Computed values

formula; space group; case; theory; remark; surface energy [J/m2]
LaPdSn2; Cmcm; (100) surface, 11.2 Å film; r²SCAN; -; 1.00
Ti3Ni2; P4/mmm; (110) facet, 8.4 Å thick film; PET-OMat-S (machine-learned potential); -; 1.57
CoSn; P63/mmc; (10-10) facet, 10.0 Å thick film; MACE-MPA-0 (machine-learned potential); -; 1.14
Ti3Cu2; I4/mmm; (110) facet, 6.5 Å thick film; BEEF-vdW; doubtful: it includes the strain energy of another functional's geometry; 1.78
NbMoN; P4/nmm; (100) facet, 9.2 Å thick film; HISS; doubtful: it includes the strain energy of another functional's geometry; 3.55
rutile MoO2; -; (101) facet, 7.8 Å thick film; PET-OMat-S (machine-learned potential); -; 1.40
La2AgCu; Pmn21; (010) surface, 15.0 Å film; HSE; doubtful: it includes the strain energy of another functional's geometry; 0.93
Sr2Ti2As2OF2; I4/mmm; (100) facet, 8.0 Å thick film; LDA; doubtful: it includes the strain energy of another functional's geometry; 1.29
Rh5NiIn6; P2/m; (001) facet, 6.8 Å thick film; r2SCAN+rVV10; -; 1.45
YNb2Ru3; P4/mmm; (110) facet, 8.9 Å thick film; HSE; doubtful: it includes the strain energy of another functional's geometry; 2.05
MnSe; P63/mmc; (11-20) surface, 7.5 Å film; PET-OMat-S (machine-learned potential); not the ground state; 0.46
Ni5Si; P-62m; (10-10) facet, 7.3 Å thick film; r²SCAN; -; 2.61
SnGeSeTe; R3m; (11-20) facet, 4.2 Å thick film; WC; doubtful: it includes the strain energy of another functional's geometry; 0.27
Pt2Cu3Al2; R3m; (11-20) surface, 6.9 Å film; PET-OMAD-S (machine-learned potential); -; 1.70
Ti2WCo3Ge3; Amm2; (010) facet, 10.5 Å thick film; HSE; doubtful: it includes the strain energy of another functional's geometry; 1.86
Nb5In; P4/mmm; (110) facet, 4.8 Å thick film; r2SCAN+rVV10; doubtful: it includes the strain energy of another functional's geometry; 2.20
SrPt4Ga2; P42/mnm; (001) facet, 6.0 Å thick film; r2SCAN+SOC; doubtful: it includes the strain energy of another functional's geometry; 1.53
Ni5Ge; Cmme; (110) facet, 8.1 Å thick film; r²SCAN; -; 1.80
Sc3Ru2Ni; P4/mmm; (110) facet, 9.0 Å thick film; SevenNet-0 (machine-learned potential); -; 1.46
SrCu; R-3m; (11-20) surface, 4.3 Å film; GGA-PBEsol; -; 0.69
Ti3MoC4; R-3m; (11-20) surface, 4.6 Å film; MACE-MPA-0 (machine-learned potential); -; 3.22
Zr4Al; I4/m; (110) surface, 19.8 Å film; HSE; doubtful: it includes the strain energy of another functional's geometry; 2.11
Ca2CuFeO3Se; P4/nmm; (100) facet, 5.7 Å thick film; MACE-MPA-0 (machine-learned potential); -; 0.79
ZrPd5Ag2; I4/mmm; (100) facet, 10.1 Å thick film; PET-MAD-S 1.6 (machine-learned potential); -; 1.67
Hf6Si2P; P-62m; (10-10) facet, 18.6 Å thick film; PET-OMat-S (machine-learned potential); -; 1.98
Hf4VN4; I4/m; (100) facet, 10.3 Å thick film; PET-OMat-S (machine-learned potential); -; 1.64
CaYSeS; R3m; (11-20) facet, 9.9 Å thick film; GGA-PBEsol; -; 1.03
MgHgS2; Pmc21; (010) surface, 14.0 Å film; GGA-PBEsol; -; 0.24
CrB-type MnB; -; (100) facet, 7.3 Å thick film; PET-OMat-S (machine-learned potential); -; 3.26
LiO3; Imm2; (010) facet, 5.0 Å thick film; GGA-PBEsol; -; 0.41
Fe5Al4Si; P4/mmm; (101) facet, 8.3 Å thick film; r²SCAN; doubtful: it includes the strain energy of another functional's geometry; 1.99
Ti6Pb2O; P-3m1; (10-10) facet, 20.6 Å thick film; GGA-PBEsol; -; 1.42